Calculated properties

| Crystal | Symmetry | System | expt. | Method | Remark | Result |
|---|---|---|---|---|---|---|
| C<sub>6</sub>H<sub>6</sub>ON<sub>2</sub>S<sub>2</sub> | P2<sub>1</sub>/c | - | - | r2SCAN+rVV10 | - | volume 11 Å³ per atom |
| (001) Mo<sub>4</sub>N<sub>3</sub> surface | C2/m | - | - | r2SCAN | - | work function 4.2 eV |
| Ra5Ta4O15 | P-3m1 | - | - | r2SCAN | - | formation energy -3.2 eV per atom |
| (100) α-MnB<sub>2</sub>O<sub>4</sub> surface | - | - | - | r2SCAN+U | - | surface energy 0.9 J/m² |
| PbMn<sub>2</sub>F<sub>6</sub> | P-31m | - | - | r2SCAN+U | - | density 5.12 g/cm³; energy above competing phases 27 meV/atom |
| Ga<sub>2</sub>AlAsSe<sub>3</sub> | Cm | - | - | r2SCAN | - | magnetic moment 0.0 μB per atom |
| perovskite CaTcO<sub>3</sub> | - | - | - | r2SCAN | - | formation energy -2.4 eV per atom |
| Ag2ZnSnS4 | I-42m | face: (0 0 1) | - | r2SCAN | - | mean surface energy of the equilibrium shape 0.47 J/m²; share of the equilibrium shape on its main form of face 20 %; flatness of the equilibrium shape 1.19; elongation of the equilibrium shape 1; sphericity of the equilibrium shape 0.95; formation energy of a 5 nm particle -0.395 eV per atom |
| (11-21) TiCoSi surface | P-62m | - | - | r2SCAN | - | adsorption energy of H by r2SCAN -1.03 eV; adsorption energy of S by r2SCAN -2.61 eV; adsorption energy of H less that of S by r2SCAN 1.58 eV |
| Ni5B2 | C2/c | (110) surface, no spin | - | RPBE | - | work function 4.5 eV |
| AlZr<sub>4</sub>N<sub>3</sub> | P6<sub>3</sub>/mmc | neutral V<sub>Al</sub> defect | - | r2SCAN | - | change of the net moment by a vacancy 0.67 μB |
| Rb2Au17 | R-3m | (10-11) surface | - | the study of adsorption in HSE06+D4 (starting from r2SCAN's structures) | on one of two sides that nearly tie | adsorption energy of H by HSE06+D4 -0.25 eV; adsorption energy of CO by HSE06+D4 -0.60 eV; adsorption energy of H less that of CO by HSE06+D4 0.35 eV |
| (011) LiCdVO<sub>4</sub> surface | Cmcm | - | - | r2SCAN+U | - | surface energy 0.7 J/m² |
| lautite (CuAsS) | - | - | CuAsS (lautite, Pna21): density 4.9 g/cm³ | PBEsol | - | density 5.00 g/cm³; energy above competing phases 9 meV/atom; states at Fermi level 0.06 per eV per atom |
| Ba<sub>2</sub>Ti<sub>3</sub>O<sub>8</sub> | C2/m | - | - | r2SCAN | - | formation energy -3.3 eV per atom |
| CuMgGaTe<sub>3</sub> | Cm | - | - | r2SCAN+rVV10 | - | formation energy -0.5 eV per atom |
| CoAl<sub>6</sub>Sn<sub>2</sub> | P-62m | - | - | PBEsol | - | magnetic moment 0.0 μB per atom |
| Hf<sub>3</sub>SnO<sub>8</sub> | P-1 | - | - | HSE06 | - | computed least direct gap 4.99 eV |
| (310) Nb<sub>4</sub>WSi<sub>3</sub> surface | I4/mcm | - | - | r2SCAN | - | surface energy 2.6 J/m² |
| (041) Y<sub>3</sub>Ni<sub>2</sub>Ge<sub>3</sub> surface | Cmcm | ISPIN = 1 | - | r2SCAN | - | work function 3.1 eV |
| C15 ZrFe<sub>2</sub> | Fd-3m | face: (1 1 1), rich: Fe | - | r2SCAN | - | surface energy of the lowest termination of (111) at the Fe-rich limit 2.29 J/m²; work function of the lowest termination of (111) at the Fe-rich limit 3.68 eV |
| (210) A15 W<sub>3</sub>Si surface | - | - | - | r2SCAN | - | work function 4.6 eV |
| ZrTa<sub>5</sub>C<sub>6</sub> | C2/m | - | - | r2SCAN | - | volume 11 Å³ per atom |
| (311) cubic ScB<sub>12</sub> surface | - | - | - | r2SCAN+rVV10 | - | surface energy 3.1 J/m² |